According to r2SCAN+rVV10, monoclinic MgBr2·6H2O (C2/m) has a zz component of the Mg electric-field-gradient tensor in its principal axis system of -0.154 ×10²¹ V/m², a quadrupole asymmetry parameter for magnesium of 0.40, an absolute value of eQV_zz/h at the magnesium nucleus of 0.743 MHz, a position of the highest-frequency peak in the magnesium NQR spectrum of 0.216 MHz, a zz component of the Br electric-field-gradient tensor in its principal axis system of 4.58 ×10²¹ V/m² and a quadrupole asymmetry parameter for bromine of 0.17. At the r2SCAN level, ZrMnPt2 (I-4m2) shows a d(log moment)/d(log volume) of 0.50 and a bulk modulus of 181 GPa. At the r2SCAN level, cubic NbV4Sn (F-43m) shows a Curie temperature T_C of 11 K, a magnetic ordering temperature in the mean-field approximation of 17 K, an asymptotic Curie temperature of 17 K and a bandwidth of spin-wave excitations of 68 meV. At the r2SCAN level, the 121Sb Mössbauer spectrum of Y2PdPtSb2 (Pm) shows an average isomer shift relative to InSb of 1.63 mm/s. According to r2SCAN+rVV10, Ba2GaSnSe5 (Cmc21) has a Fermi-level DOS projected onto Ba 5d orbitals (per eV per Ba atom) of 0.11, a Fermi-level DOS projected onto Ga 4s orbitals (per eV per Ga atom) of 0.028, a Fermi-level DOS projected onto Ga 4p orbitals (per eV per Ga atom) of 0.035, a Fermi-level DOS projected onto Sn 5s orbitals (per eV per Sn atom) of 0.77, a Fermi-level DOS projected onto Sn 5p orbitals (per eV per Sn atom) of 0.093 and a Fermi-level DOS projected onto Se 4p orbitals (per eV per Se atom) of 0.28. According to r2SCAN with spin–orbit coupling, orthorhombic TlSCN (Pbcm) has a spin splitting ΔE_VB of 0.00 meV, a spin-splitting parameter α of the valence band of 0.00 eV Å, a SOC-induced conduction-band spin splitting of 0.00 meV and a spin-splitting strength α in the conduction band of 0.00 eV Å. According to HSE06, monoclinic Ga2Se2S (Cc) has a computed energy band gap of 2.01 eV. According to HSE06, rhombohedral Rb2CdP2O6 (R-3m) has a computed energy band gap of 5.02 eV. At the r2SCAN shifted to the HSE06 gap level, cubic Tl4PbPu3O12 (Im-3m) shows a refractive index extrapolated to infinite wavelength of 2.56, an ε_inf of 6.53, a refractive index at 589 nm of 3.17, an absorption threshold for vertical transitions at α = 1 μm⁻¹ of 2.19 eV, a computed onset energy in excess of the band gap E_g of 0.16 eV and an absorption threshold for vertical transitions at α = 10 μm⁻¹ of 2.22 eV. According to r2SCAN, tetragonal CeTiGe (I4/mmm) has a Ce magnetic moment of 1.16 Bohr magnetons, a Ti magnetic moment of 1.08 Bohr magnetons and a Ge magnetic moment of -0.10 Bohr magnetons. At the r2SCAN level, Rh2VSi (I4/mmm) shows a zz component of the Si electric-field-gradient tensor in its principal axis system of 0.43 ×10²¹ V/m² and a quadrupole asymmetry parameter for silicon of 0.00. At the r2SCAN+rVV10 level, Sc(NH3)2Cl3 (P-1) shows a hole effective mass at 4° from [1−11] of 4.2 m_0 and a hole effective mass at 15° from [011] of 19 m_0. At the r2SCAN+rVV10 level, tetragonal Sr10Bi4O3 (I4/mmm) shows a computed energy band gap of 0.00 eV. At the r2SCAN level, tetragonal Ti4Ni3Ru (P4/mmm) shows a cell volume per atom of 13.7 A^3/atom. According to r2SCAN, monoclinic La2RhPd (P21/m) has an unscreened free-carrier plasma energy ħω_p of 4.30 eV, a lowest bare plasma energy over all polarisations of 3.91 eV, a lowest volume plasmon energy E_p of 10.50 eV, a solar absorptance at zero transmittance of 46 %, a luminous transmittance of a 10 nm thick film of 21 % and a width of the photon-energy range with hyperbolic dispersion of 0.00 eV. At the r2SCAN+U level, monoclinic La3BiMn8O20 (Pm) shows a cell volume per atom of 11.9 A^3/atom. According to HSE06, tetragonal SrPbCl4 (I41/amd) has a computed minimum direct band gap of 5.37 eV, a computed SOC-corrected band gap of 4.30 eV and a computed lowest direct energy gap with spin–orbit effects of 4.69 eV. According to r2SCAN+rVV10, monoclinic Au2Sn2Sb (Cc) has a 5s orbital population per Sb atom (occupied states) of 1.8, a band center ε_5s − E_F of occupied Sb states of -9.30 eV, a 5p orbital population per Sb atom (occupied states) of 3.3 and a band center ε_5p − E_F of occupied Sb states of -3.32 eV. At the r2SCAN+U level, rhombohedral Li2MnSnCl6 (R3) shows a ΔE to next VB (same spin) of 0.09 eV. At the r2SCAN level, Ni2Zn2Ge (P-3m1) (remark: metallic, and in good metals electrons carry most of the heat) shows an electronic contribution to the thermal conductivity at room temperature (Wiedemann–Franz law) of 78 W m⁻¹ K⁻¹, a Pugh's ratio B/G of 2.26, a longitudinal sound velocity v_L of 5.28 km s⁻¹, a transverse sound velocity of 2.79 km s⁻¹, a Debye velocity of 3.11 km s⁻¹, a Θ_D of 390 K and a minimum lattice thermal conductivity of 1.1 W m⁻¹ K⁻¹. According to r2SCAN, tetragonal Y3NiRh2 (P4/mmm) has a bulk modulus of 106 GPa. At the r2SCAN level, Fe2Co3Ir2 (C2/m) shows a Fermi-level DOS projected onto Fe 3d orbitals (per eV per Fe atom) of 0.51, a Fermi-level DOS projected onto Co 3d orbitals (per eV per Co atom) of 0.79 and a Fermi-level DOS projected onto Ir 5d orbitals (per eV per Ir atom) of 0.83. According to r2SCAN, tetragonal MoFe2Pt (I-4m2) has a minimum Fe–Pt interatomic distance of 2.64 angstrom and a minimum Mo–Fe interatomic distance of 2.64 angstrom. According to r2SCAN, SrMg3Si3 (Cmcm) has a CIE L* of 71, an a* of 3, a CIE b* of -11 and a chroma C* of 11.